compound, method, Al-O distance (new bond in the first product) [Å], Al-O Mayer bond order (new bond in the first product), Hirshfeld charge on the Al in the first product [e], H-Cl distance (new bond in the second product) [Å], H-Cl Mayer bond order (new bond in the second product)
gas-phase conversion of Al(CH3O)Cl2 to Al(CH3O)2Cl via protonolysis by CH3OH with release of HCl, ωB97X-D3(BJ), 1.67, 1.22, 0.67, 1.28, 0.99